CuCsO (I4/mmm), temperature: 300
functional: Boltzmann equation in r2SCAN+U
mean lattice thermal conductivity in r2SCAN+U at 300 K: 1.21 W/(m K)
lattice thermal conductivity in its worst direction at 300 K by the Boltzmann equation in r2SCAN+U: 1.15 W/(m K)
ratio of the best direction's lattice thermal conductivity to the worst's at 300 K by the Boltzmann equation in r2SCAN+U: 1.15
mean width of the phonons, as a share of their frequency, at 300 K by the Boltzmann equation in r2SCAN+U: 4.40 %
share of the lattice thermal conductivity that is tunnelling between modes at 300 K by the Boltzmann equation in r2SCAN+U: 12.00 %